formula  space group  system  method  remark  result
intermediate in the aqueous cleavage of the Si-N bond of Si(NH2)2(OH)-N(SiH3)2 (a cluster model of silicon nitride) by F⁻  -  3 further explicit waters, etchant at 1 mol/L, associative path; at this point: adduct  B3LYP-D4/C-PCM  -  length of the Si–N bond to the leaving group 1.780 Å; internuclear separation R(Si–F) of the new bond 1.817 Å; ∠(new bond, bond to LG) 88 degrees
gaseous SiMe2(OiPr)  -  name: isopropoxodimethylsilicon  ωB97X-D3(BJ)  -  highest Hirshfeld spin population on one methyl ligand 0.10; Hirshfeld ρ_spin(OiPr) 0.10
6-atom Al cluster on the Cu(100) surface  -  lowest-energy flat-lying configuration  r2SCAN+rVV10  -  min. d(Al–Al), intracluster 2.62 Å; distance to the nearest surface Cu atom 2.43 Å; Σq_Bader over the cluster atoms 4.34 e; Hirshfeld-partitioned net spin moment on the supported cluster 0.0 Bohr magnetons; adhesion energy relative to the free cluster frozen in its supported geometry (positive = bound) 13.33 eV
the reaction Si3H8* + Br* → SiH3SiH2SiH2* + HBr* on Si-terminated tetragonal WSi2(112)  -  -  optB88-vdW//rev-vdW-DF2  the same calculation in rev-vdW-DF2 missed its lab check  activation energy relative to the separately adsorbed reactants 1.39 eV
aqueous cleavage of the Si-O bond of Si(OH)-O at a corner of the cube Si8O12, whose other corners bear H (a cluster model of SiO2) by HF  -  associative pathway, 3 additional explicit waters, etchant concentration 1 mol/L  ωB97M-V/SMD//B3LYP-D4  this method missed its lab check  ΔG‡ at 25 °C (maximum rise in G from the reactants or any prior minimum) 59.9 kJ mol⁻¹; log10 k (Eyring, per bond, k in s⁻¹, 25 °C, 1 M etchant) 2.3; Eyring log(k2/M⁻¹ s⁻¹) per bond at 25 °C and infinite dilution 2.3
oxygen vacancy (V_O) in amorphous indium gallium zinc oxide with In:Ga:Zn = 3:1:2  -  structure 7, 168 atoms per cell  HSE06 (relaxed in HSE06) + transition-state theory with r2SCAN prefactors  a learned potential made the glass; not checked against measurements  base-10 logarithm of the defect diffusivity in cm²/s at 100 °C in the +2 charge state -23.6; base-10 logarithm of the defect diffusivity in cm²/s at 200 °C in the +2 charge state -18.9; base-10 logarithm of the defect diffusivity in cm²/s at 300 °C in the +2 charge state -15.8; base-10 logarithm of the defect diffusivity in cm²/s at 400 °C in the +2 charge state -13.7
diamond cubic elemental silicon  -  Fe substitutional (Fe_Si), charge +1, spin 3/2, about Cs symmetry, nucleus: Fe with 4 Si at 2.36 to 2.43 Å, part of the defect and with the most spin  HSE  transition-metal guests' couplings missed their lab check; not fully relaxed; may be spin-contaminated; not a gapped ground state in this method; sensitive to the k-mesh; the orbital term is left out, and may be large  isotropic ⁵⁷Fe hyperfine coupling constant A_iso -3.99 MHz; b(⁵⁷Fe) in A∥ = a + 2b 7.13 MHz
monoclinic As2Se3  P21/c  Hf on As's site, on the 4e site with 3 Se neighbours at a mean 2.42 Å  r2SCAN+rVV10  -  r_min(Hf–Se), charge state q = +1 2.52 Å; off-center displacement of Hf (charge state +1) 0.57 Å; r_min(Hf–Se), charge state q = 0 2.59 Å; off-center displacement of Hf (charge state 0) 0.72 Å; r_min(Hf–Se), charge state q = -2 2.49 Å; off-center displacement of Hf (charge state -2) 0.82 Å
8-formula-unit anatase TiO2 cell containing 2 Al_Ti and 1 oxygen vacancy (V_O)  -  lowest arrangement found, (001) film at 0% biaxial strain, space group P-1, the ideal anatase cell's axes a ≤ b, single domain at 0 K and fixed strain  GGA-PBEsol  the same calculation in r2SCAN+rVV10 missed its lab check; the anatase cell is partly reconstructed  mean static dielectric constant ε0 19.5; static k value in the film thickness direction 19.2; total (electronic + ionic) dielectric constant along a 16.1; zero-frequency dielectric constant for E ∥ b 23.2; c-axis static κ 19.0
(100) germanium with a 2×1 dimer reconstruction and every dimer atom singly H-terminated  -  etch step (*Ge)2(*GeH)GeH + H2O(g) → (*Ge)2GeH(OH) + *GeH2 (H2O breaking the Ge-Ge dimer bond), simulation cell of 1.28 nm²  r2SCAN+rVV10  -  change in surface-normal dipole per cell at the TS vs. the pre-reaction surface (outward positive) 0.19 e Å; Hirshfeld charge at the saddle point on the O atom taking part in the reaction -0.19 e; Hirshfeld charge at the saddle point on the H atom taking part in the reaction 0.12 e; change Δp in the outward component of the cell's electric dipole moment from the starting surface to the final state with products adsorbed 0.08 e Å
gaseous titanium tetrabromide (TiBr4)  -  Ti atom (bonded to 4 Br), isolated molecule  HSE06 ΔSCF on r2SCAN+rVV10 geometries  its calibration, in a metal, may not carry over; less sure for a transition metal in a compound  titanium 2p3/2 ionisation energy referred to the vacuum level and calibrated against one measured line 464.09 eV
cyclo[CH2CH2CH2CH2CH2CH2CH2CH2] surface species on rhodium (211)  -  -  r2SCAN+rVV10//rev-vdW-DF2  the same calculation in rev-vdW-DF2 missed its lab check on binding energies; the slab's lower magnetic state isn't used  adsorption Gibbs free energy ΔG_ads(T, p) at T = 200 °C and p = 10 Pa, harmonic approximation -0.08 eV; adsorption Gibbs free energy ΔG_ads(T, p) at T = 300 °C and p = 10 Pa, harmonic approximation 0.18 eV; adsorption Gibbs free energy ΔG_ads(T, p) at T = 400 °C and p = 10 Pa, harmonic approximation 0.43 eV
non-crystalline InGaZnO4  -  Ga atom (bonded to 4 O; 2.37 Å from the defect) at interstitial H (charge +1; as a hydroxyl; nearest metals Ga at 2.4 Å, Ga at 2.6 Å, In at 2.7 Å, In at 2.8 Å and In at 2.8 Å)  r²SCAN  not checked against measurements; a learned potential made the glass; without the cell's charged background, about 0.2 eV higher per unit of positive charge; with the core hole its sign may differ  initial-state Ga 1s core-level binding energy shift relative to the Ga average in the defect-free film 0.20 eV; initial-state contribution to the Ga 1s binding energy shift, referenced to the same atom with no defect present 0.46 eV
RuO4(ads) → RuO3(ads) + O(ads) on Ru(0001) at a NH precoverage of 7.9 nm⁻²  -  in-plane cell area 1.02 nm²  harmonic transition-state theory on rev-vdW-DF2  this method missed its lab check on clean surfaces' barriers; the layer rearranges into a higher form than its reference, and a lower one may exist; may be too fast, as any rise to the separated fragments isn't counted  log10 of the reactive sticking coefficient at 300 °C, neglecting site blocking by the layer 0.0
Si32P4O74 model of phosphosilicate glass with one phosphorus atom per eight silicon atoms  -  reaction Si-O + HF → Si-F + H-O of one molecule with one Si-O bond, at a typical Si–O–Si linkage of 162°, breaking bond 1.61 Å, target Si bonded to 4 O, leaving O to 2 Si  rev-vdW-DF2 on r2SCAN+rVV10 geometries  not checked against measurements; the glass is a bond-switching model  E(pre-reaction complex) − E(empty glass) − E(free molecule) -0.65 eV
Au adatom on free-standing monolayer GeSe (puckered)  -  -  HSE  such values missed their lab check  (+/0) charge transition level above the VBM 0.75 eV; (+/0) charge transition level below the CBM 1.15 eV; vacuum-aligned ε(+1/0) -4.36 eV; (0/-) charge transition level above the VBM 1.07 eV; (0/-) charge transition level below the CBM 0.84 eV; vacuum-aligned ε(0/-1) -4.05 eV